Calculated properties

Crystal; Space group; System; Method; Remark; Interatomic distance of the most elongated C-N neighbor pair at 8.8% strain in tension [Å]
aluminum nitride; P63mc; ordered alloy with carbon at a site fraction x = 1/8 on the aluminum sublattice, WZ structure, P3m1 Al7CN8 cell, charge state q = 0, tension ∥ [0001], other σij = 0; DFT-r2SCAN; "run without spin, though a magnetic state lies lower at the highest stress; past the peak, where the crystal may have given way"; 2.441